DFT results

trigonal Ta$_3$NbP$_4$ [P3m1, trigonal] by DFT-PBE => formation energy -0.1 eV atom⁻¹
tetragonal Li$_2$Sn$_5$ [P4/mbm, tetragonal] by DFT (r2SCAN) => formation energy -0.2 eV atom⁻¹
cubic Pt$_3$Au [Pm-3m, cubic] by DFT-PBEsol => formation energy 0.1 eV atom⁻¹
TiTaNbC3 [P-3m1], P-3m1 order with 0% unlike pairs by optB88-vdW => formation energy -0.8 eV atom⁻¹
EuFe6Ge4Si2 [Cmcm] by PBE+U => formation energy -0.2 eV atom⁻¹
rhombohedral Al$_4$Hf$_3$C$_6$ [R-3m, rhombohedral] by DFT-PBEsol => formation energy -0.5 eV atom⁻¹
Sr2ZrTiO6 [I4/m] by DFT-PBEsol => formation energy -3.5 eV atom⁻¹
trigonal CdSiN$_2$ [P3m1, trigonal] by DFT-PBE => formation energy -0.1 eV atom⁻¹
monoclinic YSc$_3$GaN$_5$ [Cm, monoclinic] by DFT-PBE (remark: doubtful: it includes the strain energy of another functional's geometry) => formation energy -1.4 eV atom⁻¹
LiAlBr4, atomically thin sheet by PBE+D3(BJ)+SOC (remark: doubtful: it includes the strain energy of another functional's geometry) => formation energy -1.4 eV atom⁻¹
trigonal MgCu$_3$S$_2$Se$_2$ [P3m1, trigonal] by PET-OMAD-S (machine-learned potential) => formation energy -0.4 eV atom⁻¹
rhombohedral MoTi$_2$Cr$_2$N$_5$ [R3m, rhombohedral] by SevenNet-l3i5 (machine-learned potential) => formation energy -0.9 eV atom⁻¹
orthorhombic HfNbTi$_2$O$_8$ [Pmmm, orthorhombic] by MACE-MPA-0 (machine-learned potential) => formation energy -3.1 eV atom⁻¹
monoclinic HfTiIr$_2$Si$_4$ [Pm, monoclinic] by DFT-PBEsol => formation energy -0.6 eV atom⁻¹
monoclinic FeZnSSe [Cm, monoclinic] by DFT-PBEsol (remark: doubtful: it includes the strain energy of another functional's geometry) => formation energy -0.4 eV atom⁻¹
Cs2CuInBr6 [I4/mmm] by DFT-PBE => formation energy -1.2 eV atom⁻¹
tetragonal LiCd$_2$Al$_2$ [P4/nmm, tetragonal] by DFT-PBEsol => formation energy 0.1 eV atom⁻¹
rhombohedral double perovskite Ba$_2$BiTaO$_6$ by r²SCAN+rVV10 (remark: doubtful: it includes the strain energy of another functional's geometry) => formation energy -2.9 eV atom⁻¹
rhombohedral CdHgSeTe [R3m, rhombohedral] by PBE+D3(BJ) => formation energy -0.3 eV atom⁻¹
orthorhombic Ti$_2$TaVSi$_4$ [Pmmm, orthorhombic] by PET-OMAD-S (machine-learned potential) => formation energy -0.5 eV atom⁻¹
trigonal AlB$_3$N$_2$Sb$_2$ [P3m1, trigonal] by DFT-PBE (remark: doubtful: it includes the strain energy of another functional's geometry) => formation energy 0.3 eV atom⁻¹
trigonal ScGe$_2$SbTe$_5$ [P3m1, trigonal] by vdW-DF => formation energy -0.4 eV atom⁻¹
tetragonal CsLaSn$_2$O$_6$ [I-42m, tetragonal] by DFT-PBEsol => formation energy -2.1 eV atom⁻¹
LiH4CoO4 [P-1] by r²SCAN+rVV10 (remark: doubtful: it includes the strain energy of another functional's geometry) => formation energy -1.3 eV atom⁻¹